Formula	Symmetry	Case	Method	Remark	Local magnetic moment on Mo [μB]
Ru	No. 194	molybdenum impurity atom on the (0001) facet, dense-packed B step with triangular microfacets, non-reconstructed (01-19) vicinal with an A-B-A-B step sequence and 10.5 Å mean step spacing, step-bound Mo_ad, one every 8.1 Å of step	GGA-PBEsol	-	0.0
Cu	No. 225	molybdenum impurity atom on the (111) facet, surface: vicinal (332) (unreconstructed), step: B (close-packed, triangular microfacet), terrace width: 11.7 Å, line density: 1 Mo/7.6 Å of step, site: substitutional Mo_Cu in the step edge	r2SCAN+rVV10 on rescaled PBEsol geometries	relaxed with another moment than this method's; a lower electronic state may be missing	2.7